Simulation summary

Compound	Symmetry	Functional	Mean density of states in a window of roughly ±0.4 eV centred on EF [states/eV per atom]
AsS2Sn6Te3	C2/m, #12	OFR2	0.320